Computed values

Compound	Symmetry	Functional	Remark	Result
Rh3Pb2Te2	R-3m	DFT-PBE	doubtful: it includes the strain energy of another functional's geometry	formation energy -0.09 eV atom⁻¹
AlBC	P-6m2	DFT-r2SCAN	doubtful	lattice parameter c 4.454 angstrom